DFT results

At the PBEsol ΔSCF on r2SCAN+rVV10 geometries level, a C atom (bonded to 3 H and C; one of 2 alike) of intact adsorbed Ru(EtCp)2 on clean Cu(100) (coverage 0.99 per nm²) (remark: not checked against measurements; partly dissociated, with a bond stretched by over 18%) shows a core-level C 1s binding-energy shift (relative to C bonded to 3 H and C in gaseous Ru(EtCp)2, after adding the adsorbate-free surface's work function) of -0.52 eV.

According to PBEsol ΔSCF on r2SCAN+rVV10 geometries, a C atom (in C2H6ClSi; bonded to 3 H and Si; C-Si 1.88 Å) of reacted SiMe2Cl2 (split into C2H6ClSi (on O) and Cl (on Al)) on clean α-Al$_{2}$O$_{3}$(0001) surface (coverage 0.73 per nm²) (remark: not checked against measurements; other products may be lower) has a core-level C 1s binding-energy shift (relative to C bonded to 3 H and Si in gaseous SiMe2Cl2) of -1.00 eV.

At the PBEsol ΔSCF on r2SCAN+rVV10 geometries level, a C atom (bonded to 2 H, C and Ga; one of 2 alike) of intact adsorbed GaEt3 on clean AlN(10$\bar{1}$0) (coverage 1.08 per nm²) (remark: not checked against measurements; at best metastable, as a reacted form is lower) shows a C 1s core-level shift vs. C bonded to 2 H, C and Ga in gas-phase GaEt3 of -0.68 eV.

At the PBEsol ΔSCF on r2SCAN+rVV10 geometries level, a C atom (in CO; bonded to O, and to N and Si of the surface) of reacted CO (inserted into a surface Si-N bond) on amorphous Si$_{3}$N$_{4}$ terminated with 4.3 F and 4.3 NH per nm² (coverage 0.86 per nm²) (remark: not checked against measurements; one small patch, and a learned potential made the glass; the surface is metastable, as it has a lower form; other products may be lower; less sure, as electrons probably drifted into a level that the hole pulls down) shows a ΔBE(C 1s) vs. C bonded to O in CO(g) of -4.59 eV.

At the HSE06 ΔSCF on r2SCAN+rVV10 geometries level, a C atom (bonded to 3 H and N; one of 6 alike) of intact adsorbed HfCp(NMe2)3 on a-SiO$_{2}$ (4.1 F/nm²) (coverage 0.69 per nm²) (remark: not checked against measurements; one small patch, and a learned potential made the glass; the surface is metastable, as it has a lower form) shows a ΔBE(C 1s) vs. C bonded to 3 H and 1 N in HfCp(NMe2)3(g) of 0.57 eV.

At the PBEsol ΔSCF on r2SCAN+rVV10 geometries level, a C atom (in C4F6; bonded to F and 2 C, and to Si of the surface; one of 2 alike) of reacted hexafluorobutadiene (turned into C4H4F6N2 (with H4N2 from the slab, on Si)) on Si(100)-(2×1), with one NH2 and one H on each dimer, and every NH2 on the same side of the row (coverage 0.85 per nm²) (remark: not checked against measurements; other products may be lower) shows a C 1s core-level shift (CLS) vs. C bonded to 2 C and F in gas-phase C$_{4}$F$_{6}$ of -3.07 eV.

At the HSE06 ΔSCF on r2SCAN+rVV10 geometries level, a C atom (bonded to 3 H and C) of intact adsorbed EtOH on anatase TiO$_{2}$(101) fluorinated to 5.2 terminal and 5.2 bridging F per nm² (coverage 0.86 per nm²) (remark: not checked against measurements) shows a C 1s chemical shift relative to C bonded to 3 H and C in gas-phase EtOH of 0.56 eV.

At the RPBE ΔSCF on r2SCAN+rVV10 geometries level, a C atom (in C2H6In; bonded to 3 H and In; one of 2 alike) of the adsorbed product of the step O-H* + InMe3 → O-InMe2* + CH4 on (111) face of TiN with a full O adlayer, one-third H-capped, occupying the positions of the missing next N layer (coverage 1.08 per nm²) (remark: not checked against measurements; an idealized termination; the product may have lower forms; the hole is probably overscreened in this small cell) shows a work-function-corrected C 1s BE shift (adsorbate-free surface Φ added) relative to C coordinated to 3 H and one In in trimethylindium (TMI) vapor of -1.58 eV.

According to HSE06 ΔSCF on r2SCAN+rVV10 geometries, a C atom (in C4H12HfN2; bonded to 3 H and N; one of 4 alike) of the adsorbed product of the step Hf(NMe2)3* → Hf(NMe2)2* + NMe2* (earlier: Hf(NMe2)4 dissociates at its bond to NMe2) on bare amorphous InGaZnO$_{4}$ substrate (coverage 0.86 per nm²) (remark: not checked against measurements; one small patch, and a learned potential made the glass; the product may have lower forms) has a core-level shift of C 1s, referenced to C bonded to 3 H and N in isolated Hf(NMe2)4, mean of 8 such atoms of 0.21 eV.

At the RPBE ΔSCF on r2SCAN+rVV10 geometries level, a C atom (in C8H24N4Ta; bonded to 3 H and N; C-N 1.47 Å; one of 6 alike) of reacted Ta(NMe2)5 (split into C8H24N4Ta (on W) and C2H6N (on W)) on clean W(110) (coverage 0.88 per nm²) (remark: not checked against measurements; other products may be lower) shows a C 1s BE shift (adsorbate-free surface WF added, ref. C bonded to 3 H and N in PDMAT gas) of -0.62 eV.

According to r2SCAN ΔSCF on r2SCAN+rVV10 geometries, a C atom (in C12H31MoN4, which has no bond to the surface; bonded to 3 H and N; C-N 1.48 Å; one of 3 alike) of reacted Mo(NtBu)2(NMe2)2 (turned into C12H31MoN4 (with H from the slab, with no bond to the surface)) on (0001) surface of ruthenium with every fcc hollow occupied by one hydrogen atom (coverage 0.63 per nm²) (remark: not checked against measurements; other products may be lower; a charge-transfer final state, so the main line may lie higher) has a core-level C 1s binding-energy shift (relative to C bonded to 3 H and N in gaseous Mo(NtBu)2(NMe2)2, after adding the adsorbate-free surface's work function) of 0.81 eV and a final-state (screening) part of the C 1s shift (relative to C bonded to 3 H and N in gaseous Mo(NtBu)2(NMe2)2, after adding the adsorbate-free surface's work function) of -1.45 eV.

At the PBEsol ΔSCF on r2SCAN+rVV10 geometries level, a C atom (bonded to 2 H, C and S) of intact adsorbed EtSH on adsorbate-free hexagonal La$_{2}$O$_{3}$(0001) (coverage 0.83 per nm²) (remark: not checked against measurements; at best metastable, as a reacted form is lower; a little less sure, as it converged slowly) shows a ΔBE(C 1s) relative to C bonded to 2 H, C and S in gaseous C2H5SH of -0.99 eV.